Calculated properties

gaseous RuCpEt(CO), name: carbonyl(cyclopentadienyl)(ethyl)ruthenium; binary-encounter-Bethe (BEB) theory on Hartree-Fock orbitals with an ωB97M-V threshold (remark: not checked against measurements); total electron impact ionisation cross-section at 8 eV: 0.0896 Å²; total electron impact ionisation cross-section at 10 eV: 0.847 Å²; total electron impact ionisation cross-section at 12 eV: 2.13 Å²
gaseous Al(SiMe3)Cl, name: chloro(trimethylsilyl)aluminium; binary-encounter-Bethe (BEB) theory on G0W0 levels//ωB97X-D3(BJ) (remark: not checked against measurements); total electron impact ionisation cross-section at 8 eV: 0.152 Å²; total electron impact ionisation cross-section at 10 eV: 0.639 Å²; total electron impact ionisation cross-section at 12 eV: 1.62 Å²; total electron impact ionisation cross-section at 15 eV: 4.23 Å²; total electron impact ionisation cross-section at 20 eV: 9.41 Å²; total electron impact ionisation cross-section at 30 eV: 15.9 Å²
gaseous SiMe2(OEt), name: ethoxodimethylsilicon; binary-encounter-Bethe (BEB) theory on G0W0 levels//ωB97X-D3(BJ) (remark: not checked against measurements); total electron impact ionisation cross-section at 8 eV: 0.0813 Å²; total electron impact ionisation cross-section at 10 eV: 0.399 Å²; total electron impact ionisation cross-section at 12 eV: 0.895 Å²; total electron impact ionisation cross-section at 15 eV: 2.46 Å²; total electron impact ionisation cross-section at 20 eV: 6.45 Å²; total electron impact ionisation cross-section at 30 eV: 12.2 Å²
gaseous OsCp2, name: bis(cyclopentadienyl)osmium; binary-encounter-Bethe (BEB) theory on G0W0 levels//ωB97X-D3(BJ) (remark: not checked against measurements); total electron impact ionisation cross-section at 8 eV: 0.649 Å²; total electron impact ionisation cross-section at 10 eV: 2.50 Å²; total electron impact ionisation cross-section at 12 eV: 4.85 Å²; total electron impact ionisation cross-section at 15 eV: 8.89 Å²; total electron impact ionisation cross-section at 20 eV: 15.8 Å²; total electron impact ionisation cross-section at 30 eV: 25.2 Å²
gaseous IrCp(CO)(OH2), name: aqua(carbonyl)(cyclopentadienyl)iridium; binary-encounter-Bethe (BEB) theory on G0W0 levels//ωB97X-D3(BJ) (remark: not checked against measurements); total electron impact ionisation cross-section at 8 eV: 0.675 Å²; total electron impact ionisation cross-section at 10 eV: 2.11 Å²; total electron impact ionisation cross-section at 12 eV: 3.97 Å²; total electron impact ionisation cross-section at 15 eV: 6.87 Å²; total electron impact ionisation cross-section at 20 eV: 12.2 Å²; total electron impact ionisation cross-section at 30 eV: 19.6 Å²
gaseous Os(OH)3, name: trihydroxoosmium; binary-encounter-Bethe (BEB) theory on G0W0 levels//ωB97X-D3(BJ) (remark: not checked against measurements); total electron impact ionisation cross-section at 8 eV: 0.00935 Å²; total electron impact ionisation cross-section at 10 eV: 0.625 Å²; total electron impact ionisation cross-section at 12 eV: 1.34 Å²; total electron impact ionisation cross-section at 15 eV: 2.76 Å²; total electron impact ionisation cross-section at 20 eV: 5.36 Å²; total electron impact ionisation cross-section at 30 eV: 8.97 Å²
gaseous WCl(NH2), name: amidochlorotungsten; binary-encounter-Bethe (BEB) theory on Hartree-Fock orbitals with an ωB97M-V threshold (remark: not checked against measurements; a ground state's spin is unsure); total electron impact ionisation cross-section at 8 eV: 0.0133 Å²; total electron impact ionisation cross-section at 10 eV: 0.285 Å²
gaseous Sc(allyl)3, name: tris(allyl)scandium; binary-encounter-Bethe (BEB) theory on Hartree-Fock orbitals with an ωB97M-V threshold (remark: not checked against measurements); total electron impact ionisation cross-section at 8 eV: 0.102 Å²; total electron impact ionisation cross-section at 10 eV: 1.40 Å²; total electron impact ionisation cross-section at 12 eV: 2.74 Å²; total electron impact ionisation cross-section at 15 eV: 5.27 Å²; total electron impact ionisation cross-section at 20 eV: 10.6 Å²; total electron impact ionisation cross-section at 30 eV: 18.4 Å²
gaseous InMe(NiPr2), name: (diisopropylamido)(methyl)indium; binary-encounter-Bethe (BEB) theory on G0W0 levels//ωB97X-D3(BJ) (remark: not checked against measurements); total electron impact ionisation cross-section at 8 eV: 0.267 Å²; total electron impact ionisation cross-section at 10 eV: 1.08 Å²; total electron impact ionisation cross-section at 12 eV: 2.08 Å²; total electron impact ionisation cross-section at 15 eV: 5.08 Å²; total electron impact ionisation cross-section at 20 eV: 11.4 Å²; total electron impact ionisation cross-section at 30 eV: 20.4 Å²
gaseous RhH(chd), name: (1,3-cyclohexadiene)hydridorhodium; binary-encounter-Bethe (BEB) theory on G0W0 levels//ωB97X-D3(BJ) (remark: not checked against measurements); total electron impact ionisation cross-section at 8 eV: 0.0943 Å²; total electron impact ionisation cross-section at 10 eV: 1.26 Å²; total electron impact ionisation cross-section at 12 eV: 2.83 Å²; total electron impact ionisation cross-section at 15 eV: 5.77 Å²; total electron impact ionisation cross-section at 20 eV: 10.8 Å²; total electron impact ionisation cross-section at 30 eV: 17.7 Å²
gaseous Hf(MeCp)Me(OMe), name: methoxo(methyl)(methylcyclopentadienyl)hafnium; binary-encounter-Bethe (BEB) theory on G0W0 levels//ωB97X-D3(BJ) (remark: not checked against measurements); total electron impact ionisation cross-section at 8 eV: 0.621 Å²; total electron impact ionisation cross-section at 10 eV: 1.62 Å²; total electron impact ionisation cross-section at 12 eV: 3.26 Å²; total electron impact ionisation cross-section at 15 eV: 6.48 Å²; total electron impact ionisation cross-section at 20 eV: 12.7 Å²; total electron impact ionisation cross-section at 30 eV: 21.3 Å²
gaseous Si(OMe)2(OEt), name: ethoxodimethoxosilicon; binary-encounter-Bethe (BEB) theory on G0W0 levels//ωB97X-D3(BJ) (remark: not checked against measurements); total electron impact ionisation cross-section at 8 eV: 0.00944 Å²; total electron impact ionisation cross-section at 10 eV: 0.231 Å²; total electron impact ionisation cross-section at 12 eV: 0.650 Å²; total electron impact ionisation cross-section at 15 eV: 2.35 Å²; total electron impact ionisation cross-section at 20 eV: 6.48 Å²; total electron impact ionisation cross-section at 30 eV: 12.9 Å²